First-principles data

## a-InGaZnO4 (cooling rate 3 K/ps), Ga atom (with a share of the trapped electrons; neighbours O at 1.85, 2.04 and 2.09 Å; nearest metal Zn at 2.61 Å; 1.56 Å from the defect) at an O vacancy holding one H (charge -1; as H on metal; the missing O was bonded to 2 Ga and 1 Zn; nearest metals Ga at 1.6 Å, Zn at 1.7 Å, Ga at 2.1 Å, Ga at 3.1 Å and Zn at 3.5 Å)
LAK ΔSCF on r2SCAN geometries results
remark: not checked against measurements; a learned potential made the glass; it may ionize in a larger cell; metals trap two of the electrons, and in HSE06 such forms are almost never as stable as charge +1; without the cell's charged background, about 0.2 eV higher per unit of positive charge
core-level Ga 2p binding-energy shift (relative to its element's mean in the defect-free film): -0.57 eV